Calculations on an ordered monolayer of the thiol C12H10S (R-SH → RS* + ½ H2, R = biphenyl-4-yl) on clean Ir(111) single-crystal surface (2-molecule cell, 5.24 molecules/nm²) with rev-vdW-DF2 (remark: this kind of calculation missed its lab check; such tilts were far too large) yield an average tail tilt angle from the surface normal of 11 deg.